[PBEsol] tetragonal MgNaAsO4 (I-4, tetragonal): bulk modulus K = 45 GPa
[MACE-MPA-0 (machine-learned potential)] BaSrSb2O6 (Cm): bulk modulus K = 110 GPa
[PBEsol] orthorhombic Zr3GeP (Cmcm, orthorhombic): bulk modulus K = 121 GPa
[optPBE-vdW] orthorhombic NbAlO4 (P2_12_12, orthorhombic): bulk modulus K = 201 GPa
[PBEsol] orthorhombic CoY (Cmcm, orthorhombic): bulk modulus K = 78 GPa
[PBEsol] hexagonal Sn2Ti3Zr3Si (P-62m, hexagonal): bulk modulus K = 125 GPa
[PET-OMat-S (machine-learned potential)] tetragonal Ir3Pt4W (I4/mmm, tetragonal): bulk modulus K = 284 GPa
[PBEsol] tetragonal SnCdBeO4 (I-4, tetragonal): bulk modulus K = 88 GPa
[PBEsol] orthorhombic ordered Cd0.6Zn0.4Se (Imm2, orthorhombic): bulk modulus K = 56 GPa
[PBEsol] monoclinic In5BAs6 (Pm, monoclinic): bulk modulus K = 61 GPa
[PBEsol] orthorhombic InAuCoPd (Pmmm, orthorhombic): bulk modulus K = 164 GPa
[PBEsol] tetragonal Bi8PtZnRh2 (I4/mmm, tetragonal): bulk modulus K = 85 GPa
[SevenNet-0 (machine-learned potential)] orthorhombic La2SbSe (Imma, orthorhombic): bulk modulus K = 58 GPa
[MACE-MPA-0 (machine-learned potential)] trigonal Mn4WTi (P-3m1, trigonal): bulk modulus K = 199 GPa
[HSE12s] tetragonal RuSc2Mg (P4/mmm, tetragonal): bulk modulus K = 74 GPa
[PBEsol] tetragonal AlAgMg2Te4 (I-42m, tetragonal): bulk modulus K = 42 GPa
[HSE06] orthorhombic Rh5Hf3 (Pbam, orthorhombic): bulk modulus K = 209 GPa
[MACE-MPA-0 (machine-learned potential)] Zr8Fe3Pt (C222): bulk modulus K = 117 GPa
[r²SCAN] VRu2Zn (Fm-3m): bulk modulus K = 249 GPa
[r²SCAN] Cu3TeS3F (R3m): bulk modulus K = 68 GPa
[r²SCAN] tetragonal AuCrZr2 (P4/mmm, tetragonal): bulk modulus K = 145 GPa
[PBEsol] monoclinic CoSi2 (C2/m, monoclinic), on the lattice of CoGe2: bulk modulus K = 88 GPa [measured: CoSi2 (Fm-3m): bulk modulus = 158 GPa (298 K, 660 A film on Si(100), from fitted C11 and C12, Brillouin scattering)]
[rVV10] C14F8S2 (P21/c): bulk modulus K = 14 GPa
[MACE-MPA-0 (machine-learned potential)] hexagonal Ag2Ni7 (P-62m, hexagonal), on the lattice of Ni7Cu2: bulk modulus K = 295 GPa
[r²SCAN] tetragonal SnCo4Sc2Ge (P4/nmm, tetragonal), on the lattice of Sc2Ir4SnGe: bulk modulus K = 77 GPa
[r²SCAN] tetragonal Bi5SnBa2 (I4mm, tetragonal), on the lattice of Ba2AlBi5: bulk modulus K = 38 GPa
[MACE-MPA-0+D3(BJ) (machine-learned potential)] rhombohedral Cd2Pb2S3Se (R3m, rhombohedral): bulk modulus K = 65 GPa
[PET-OMat-S (machine-learned potential)] trigonal ZnCr8Nb3 (P3m1, trigonal): bulk modulus K = 199 GPa
[MACE-MPA-0 (machine-learned potential)] VRuFePt (Pmmm): bulk modulus K = 224 GPa
[CHGNet 0.3.0 (machine-learned potential)] MnCoF6 (R-3): bulk modulus K = 29 GPa
[MACE-MPA-0 (machine-learned potential)] MgCo2Cd (P4/mmm) (remark: not the ground state): bulk modulus K = 98 GPa
[r²SCAN] cubic Ni2GeSe4 (Fd-3m, cubic): bulk modulus K = 78 GPa